First-principles data

With r²SCAN, we obtain for Ir$_3$La$_2$Si$_5$ (Ibam, No. 72) an atomic volume of 17.6 Å3/atom.
With r2SCAN+U, we obtain for Ra2TiReO6 (P4mm) a magnetization M of 0.00 μB per atom.
Calculations on Ti$_3$Sb (P6$_3$/mmc, No. 194) with PBE yield a heat of formation of -0.35 eV atom⁻¹.
With PBEsol, we obtain for AlScN$_2$ (R$\bar{3}$m, No. 166) (compare: mixture) a volume calculated with the PBEsol functional of 9.73 Å3/atom and an E$_f$ (PBEsol) of -1.636 eV atom⁻¹.
Calculations on Lu3Ir2Ge3 (Cmcm) with r²SCAN yield a magnetization M of 0.00 μB per atom.
With r2SCAN+rVV10, we obtain for ReO$_2$Cl$_2$ (I4/mmm, No. 139) a crystal density of 4.93 g cm⁻³, an energy above the convex hull of competing phases of 5 meV atom⁻¹, a cohesion energy of 4.61 eV atom⁻¹ and a N(E$_F$) of 0.24 per eV per atom.
With r²SCAN, we obtain for Pt$_5$BaSi$_3$ (Cmcm, No. 63) (treated as non-magnetic) a heat of formation of -0.88 eV atom⁻¹.
With r2SCAN+rVV10, we obtain for Tl$_2$CN$_2$ (P$\bar{1}$, No. 2) a crystal density of 7.60 g cm⁻³, an energy above the convex hull of competing phases of 83 meV atom⁻¹ and a cohesion energy of 4.34 eV atom⁻¹.
Calculations on NbBe3 (R-3m) with PBE yield a bulk modulus K of 154 GPa.
Calculations on Y$_2$Ba$_3$O$_6$ (I4/mmm, No. 139) with r²SCAN yield a heat of formation of -3.24 eV atom⁻¹.
With r²SCAN, we obtain for PdNa$_2$C$_2$ (Pnnm, No. 58) a bulk modulus K of 48 GPa.
Calculations on CrFeNa$_2$S$_4$ (P2/c, No. 13) with r²SCAN yield an atomic volume of 18.1 Å3/atom.
Calculations on ZrBaSe$_3$ (P$\bar{1}$, No. 2) with mBJ yield a calculated E$_g$^dir − E$_g$ (mBJ) of 0.03 eV.
With r2SCAN+U, we obtain for FeAgRb$_2$Cl$_6$ (Fm$\bar{3}$m, No. 225) a largest atomic magnetic moment of 4.01 μB, a saturation magnetisation μ_0M_s of 0.00 T and a min(E$_{non}$-FM) − E$_{FM}$ of -48 meV per magnetic atom.
Calculations on BiRb$_2$Cs (Fm$\bar{3}$m, No. 225) with r2SCAN+rVV10 yield a heat of formation of -0.53 eV atom⁻¹.
With r2SCAN+rVV10, we obtain for YbSBr (Pmmn, No. 59) an atomic volume of 27.9 Å3/atom.